First-principles data

monoclinic strontium lanthanum copper selenide (SrLaCuSe3) (space group P2_1/m, monoclinic) | HSE06 hybrid DFT | formation energy: -1.79 eV per atom
rhombohedral Ba2NH (barium hydride nitride) (space group R3m, rhombohedral), Vac_H[0], 28-site supercell | r2SCAN meta-GGA | net spin moment of the cell: 1.001 μB | largest spin moment on one atom: 0.019 μB
orthorhombic intermetallic Au5Ag4In2 (space group Pbam, orthorhombic), Vac_Au[0] (next to 8 Ag and 4 Au), relative to the pure elements, supercell of 44 atoms | DFT-LDA (remark: doubtful: it includes the strain energy of another functional's geometry) | formation energy: 1.32 eV
tetragonal Cd7Se5Te2 (space group I-4m2, tetragonal), Vac_Se[0] (site 2 of 3), 28-site supercell | r2SCAN meta-GGA (remark: doubtful: the cell's symmetry or starting geometry may have kept it from a lower structure) | theoretical widest gap near the Fermi level: 0.970 eV | theoretical gap between filled and empty levels: 0.970 eV
Cu3As2O8 (space group P-1), Mo substituting for As, 1 in 4 | HSE06 hybrid DFT (remark: not the ground state; doubtful) | theoretical widest gap near the Fermi level: 1.323 eV
orthorhombic intermetallic Ca6AgGa5(010) slab (space group Cmmm, orthorhombic), 7.7 Å thick film | HSEsol | work function: 3.51 eV
hexagonal intermetallic InYGa (space group P-62m, hexagonal) | HSE06 hybrid DFT (remark: doubtful: it includes the strain energy of another functional's geometry) | formation energy: -0.60 eV per atom
tetragonal intermetallic La4YGa5(110) slab (space group P4/mmm, tetragonal), 10.3 Å thick film | HSE06 hybrid DFT | work function: 2.90 eV
tetragonal intermetallic Sr2Cu(100) slab (space group I4/mcm, tetragonal), 11.4 Å thick film | PET-OMat-S (machine-learned potential) (remark: doubtful: the cells may differ in a second way, such as a distortion that only some of them made, so their differences needn't come from the stated change) | surface energy: 0.22 J/m²
rhombohedral Cd2Pb2S3Se (space group R-3m, rhombohedral) | r2SCAN meta-GGA | lattice constant a: 4.062 Å | lattice constant c: 40.15 Å
TaMn (space group Pm-3m), (110) surface, 8.6 Å film | MACE-MPA-0 (machine-learned potential) | surface energy: 2.50 J/m²
monoclinic Ni5MnPd2Pt4Fe4 (space group P2/m, monoclinic) | r2SCAN meta-GGA | volume: 13.1 Å³ per atom
monoclinic intermetallic CoCu4Al5(010) slab (space group C2/m, monoclinic), 4.0 Å thick film | HSE06 hybrid DFT | theoretical band gap: 0.00 eV
monoclinic intermetallic Mg3Zn8Al (space group Cm, monoclinic), Al_Mg[0] (next to 1 Al, 3 Mg and 12 Zn), 36-site supercell | r2SCAN meta-GGA | density of states within about 0.4 eV of the Fermi level: 0.278 states/eV per atom
Ta3VW4 (space group P4/mmm) | DFT (PBEsol) | volume: 16.0 Å³ per atom
hexagonal tantalum chromium phosphide (TaCrP) (space group P-62m, hexagonal) | PET-OMat-S (machine-learned potential) | elastic constant C44: 141.2 GPa | Poisson's ratio (Hill average): 0.276 | longitudinal speed of sound in a polycrystal: 6.127 km/s | transverse speed of sound in a polycrystal: 3.410 km/s | elastic Debye temperature: 477.8 K
tetragonal InAs (indium monoarsenide) (space group P4_2/mnm, tetragonal), In_i[0], in the indium-rich limit, using a cell of 32 atoms | HSE06 hybrid DFT (remark: doubtful: it includes the strain energy of another functional's geometry) | formation energy: 2.05 eV
monoclinic Al3Ga5As2Sb6 (space group Pm, monoclinic), Vac_Sb[0] (site 4 of 6), 32-site supercell | r2SCAN meta-GGA | mean outward shift of the defect site's first shell of neighbours: -0.099 Å | largest shift of a host atom: 0.716 Å
trigonal francium bismuth fluoride (Fr2BiF6) (space group P-3m1, trigonal) | PET-MAD-S 1.6 (machine-learned potential) | elastic constant C44: 29.57 GPa | Poisson's ratio (Hill average): 0.316 | longitudinal speed of sound in a polycrystal: 3.451 km/s | transverse speed of sound in a polycrystal: 1.790 km/s | elastic Debye temperature: 220.6 K
tetragonal scandium palladium germanide (ScPd7Ge2) (space group I4/mmm, tetragonal), (100) surface plane, 4.0 Å thick film | DFT (PBEsol) (remark: doubtful) | density of states within about 0.2 eV of the Fermi level: 0.455 states/eV per atom
Y4SiSeS2 (space group P2/m), neutral S vacancy (site 1 of 2), 32-atom cell, from the pure elements | HSE06 hybrid DFT (remark: doubtful: it includes the strain energy of another functional's geometry) | formation energy: 4.74 eV
ScIrBi (space group F-43m), (110) surface, 11.3 Å film | HSE06 hybrid DFT | density of states within about 0.2 eV of the Fermi level: 0.461 states/eV per atom
SrHfPt (space group P4/nmm) | r2SCAN meta-GGA | lattice constant a: 4.690 Å | lattice constant c: 7.405 Å | density: 9.403 g/cm³ | mean distance to the nearest neighbour: 2.922 Å | shortest distance between two atoms: 2.679 Å
monoclinic InAlScYN4 (space group Cm, monoclinic), C_N (next to 2 Al, 1 In, 1 Sc and 2 Y), 1 out of 16 | DFT (PBEsol) | substitution energy: 3.80 eV